SeSiZr (0 0 1) surface (#129) by DFT-r2SCAN (remark: on (001), next to Se and Zr) → DFT-r2SCAN reaction barrier for H₂ dissociation starting from the free molecule and clean surface 2.117 eV, adsorption energy ΔE_ads of H₂ dissociated into neighboring fragments, calculated with r2SCAN 1.86 eV, r2SCAN TS energy for H₂ dissociation relative to the gas-phase molecule and clean surface 2.12 eV
YScO2 (R-3m), (01-12) surface by DFT-r2SCAN (remark: on (01−12), with the saddle 0.09 eV below the gas) → DFT-r2SCAN reaction barrier for H₂ dissociation starting from the free molecule and clean surface 0 eV
AgTe₄Y₅ (0 0 1) surface (#87) by DFT-r2SCAN (remark: on (001), next to Ag and Y) → DFT-r2SCAN reaction barrier for H₂ dissociation starting from the free molecule and clean surface 0.139 eV, r2SCAN E_act for H₂_ads dissociation 0.36 eV, r2SCAN TS energy for H₂ dissociation relative to the gas-phase molecule and clean surface 0.14 eV, adsorption energy ΔE_ads of H₂ dissociated into neighboring fragments, calculated with r2SCAN -1.16 eV
LaGeSi (I41md), (105) surface by DFT-r2SCAN (remark: on the LaSi side of (105), next to La and Si) → DFT-r2SCAN reaction barrier for H₂ dissociation starting from the free molecule and clean surface 0.446 eV, r2SCAN E_act for H₂_ads dissociation 0.59 eV, r2SCAN TS energy for H₂ dissociation relative to the gas-phase molecule and clean surface 0.45 eV, adsorption energy ΔE_ads of H₂ dissociated into neighboring fragments, calculated with r2SCAN -0.11 eV
Nb₃W₅ (11-20) surface (#160) by the study of a molecule's splitting in DFT (r2SCAN, on a path from the gas that only a learned potential relaxed) (remark: on (11−20)) → DFT-r2SCAN reaction barrier for H₂ dissociation starting from the free molecule and clean surface 0 eV
InLa₂O₂ (1 0 3) surface (#139) by DFT-r2SCAN (remark: on (103), next to In and La) → DFT-r2SCAN reaction barrier for H₂ dissociation starting from the free molecule and clean surface 0.246 eV, r2SCAN TS energy for H₂ dissociation relative to the gas-phase molecule and clean surface 0.25 eV, adsorption energy ΔE_ads of H₂ dissociated into neighboring fragments, calculated with r2SCAN -1.00 eV
CeGa₂ (10-11) surface (#191) by the study of a molecule's splitting in DFT (r2SCAN, on a path from the gas that only a learned potential relaxed) (remark: on (10−11)) → DFT-r2SCAN reaction barrier for H₂ dissociation starting from the free molecule and clean surface 0 eV
As₂Sc₃ (0 1 3) surface (#62) by DFT-r2SCAN (remark: on (013), with the saddle 0.07 eV below the gas) → DFT-r2SCAN reaction barrier for H₂ dissociation starting from the free molecule and clean surface 0 eV
Ce₃I₃P (1 0 0) surface (#214) by DFT-r2SCAN (remark: on (100), next to Ce) → DFT-r2SCAN reaction barrier for H₂ dissociation starting from the free molecule and clean surface 0.307 eV, r2SCAN E_act for H₂_ads dissociation 0.43 eV, r2SCAN TS energy for H₂ dissociation relative to the gas-phase molecule and clean surface 0.31 eV, adsorption energy ΔE_ads of H₂ dissociated into neighboring fragments, calculated with r2SCAN -0.23 eV
Mg₂Zr (0 0 1) surface (#139) by DFT-r2SCAN (remark: on (001), next to Mg) → DFT-r2SCAN reaction barrier for H₂ dissociation starting from the free molecule and clean surface 0.822 eV, r2SCAN TS energy for H₂ dissociation relative to the gas-phase molecule and clean surface 0.82 eV
GaGe₂Mg₆ (0 1 3) surface (#71) by DFT-r2SCAN (remark: on (013), next to Ga and Mg) → DFT-r2SCAN reaction barrier for H₂ dissociation starting from the free molecule and clean surface 0.731 eV, r2SCAN TS energy for H₂ dissociation relative to the gas-phase molecule and clean surface 0.73 eV
Cu2CdGeTe2Se2 (C2), (100) surface by DFT-r2SCAN (remark: on (100), next to Cu and Se) → DFT-r2SCAN reaction barrier for H₂ dissociation starting from the free molecule and clean surface 1.655 eV, adsorption energy ΔE_ads of H₂ dissociated into neighboring fragments, calculated with r2SCAN 1.55 eV, r2SCAN TS energy for H₂ dissociation relative to the gas-phase molecule and clean surface 1.66 eV
Na₄O₄Ti (0 1 1) surface (#2) by DFT-r2SCAN (remark: on (011), next to Na and O) → DFT-r2SCAN reaction barrier for H₂ dissociation starting from the free molecule and clean surface 0.115 eV, r2SCAN E_act for H₂_ads dissociation 0.26 eV, r2SCAN TS energy for H₂ dissociation relative to the gas-phase molecule and clean surface 0.11 eV, adsorption energy ΔE_ads of H₂ dissociated into neighboring fragments, calculated with r2SCAN 0.09 eV
MnN (10-10) surface (#194) by DFT-r2SCAN (remark: on (10−10), next to Mn and N) → DFT-r2SCAN reaction barrier for H₂ dissociation starting from the free molecule and clean surface 0.656 eV, adsorption energy ΔE_ads of H₂ dissociated into neighboring fragments, calculated with r2SCAN 0.02 eV, r2SCAN TS energy for H₂ dissociation relative to the gas-phase molecule and clean surface 0.66 eV
C₃Sc₂Ta (0 1 0) surface (#71) by DFT-r2SCAN (remark: on (010), next to C and Sc) → DFT-r2SCAN reaction barrier for H₂ dissociation starting from the free molecule and clean surface 0.34 eV, r2SCAN E_act for H₂_ads dissociation 0.45 eV, r2SCAN TS energy for H₂ dissociation relative to the gas-phase molecule and clean surface 0.34 eV
Zr3AlN (Cmcm), (130) surface by DFT-r2SCAN (remark: on (130), with the saddle 0.38 eV below the gas) → DFT-r2SCAN reaction barrier for H₂ dissociation starting from the free molecule and clean surface 0 eV
GaMg₆Sn₂ (1 1 0) surface (#71) by DFT-r2SCAN (remark: on (110), next to Ga and Mg) → DFT-r2SCAN reaction barrier for H₂ dissociation starting from the free molecule and clean surface 0.994 eV, adsorption energy ΔE_ads of H₂ dissociated into neighboring fragments, calculated with r2SCAN 0.65 eV, r2SCAN TS energy for H₂ dissociation relative to the gas-phase molecule and clean surface 0.99 eV
BiGeLa (1 1 1) surface (#63) by DFT-r2SCAN (remark: on (111), next to Ge and La) → DFT-r2SCAN reaction barrier for H₂ dissociation starting from the free molecule and clean surface 0.57 eV, r2SCAN E_act for H₂_ads dissociation 0.68 eV, r2SCAN TS energy for H₂ dissociation relative to the gas-phase molecule and clean surface 0.57 eV, adsorption energy ΔE_ads of H₂ dissociated into neighboring fragments, calculated with r2SCAN 0.21 eV
Co₁₂Nb₂P₇ (12-31) surface (#174) by the study of a molecule's splitting in DFT (r2SCAN, on a path from the gas that only a learned potential relaxed) (remark: on the CoP2 side of (12−31)) → DFT-r2SCAN reaction barrier for H₂ dissociation starting from the free molecule and clean surface 0 eV
GaMgTb (10-10) surface (#189) by DFT-r2SCAN (remark: on the TbMgGa side of (10−10), with the saddle 0.23 eV below the gas) → DFT-r2SCAN reaction barrier for H₂ dissociation starting from the free molecule and clean surface 0 eV
cubic SrVO3 (Pm-3m), (100) surface by DFT-r2SCAN (remark: on the SrO side of (100), next to O and Sr) → DFT-r2SCAN reaction barrier for H₂ dissociation starting from the free molecule and clean surface 0.205 eV, r2SCAN E_act for H₂_ads dissociation 0.31 eV, r2SCAN TS energy for H₂ dissociation relative to the gas-phase molecule and clean surface 0.21 eV, adsorption energy ΔE_ads of H₂ dissociated into neighboring fragments, calculated with r2SCAN 0.18 eV
CuLa₃O (0 1 0) surface (#63) by the study of a molecule's splitting in DFT (r2SCAN, on a path from the gas that only a learned potential relaxed) (remark: on (010)) → DFT-r2SCAN reaction barrier for H₂ dissociation starting from the free molecule and clean surface 0 eV
Mn6AlGe (P4/mmm), (112) surface by DFT-r2SCAN (remark: on (112), nearest to Mn) → DFT-r2SCAN reaction barrier for H₂ dissociation starting from the free molecule and clean surface 0.08 eV
InRuO4 (P2/c), (11-1) surface by DFT-r2SCAN (remark: on (11−1), nearest to O and Ru) → DFT-r2SCAN reaction barrier for H₂ dissociation starting from the free molecule and clean surface 0.072 eV, r2SCAN E_act for H₂_ads dissociation 0.28 eV, r2SCAN TS energy for H₂ dissociation relative to the gas-phase molecule and clean surface 0.07 eV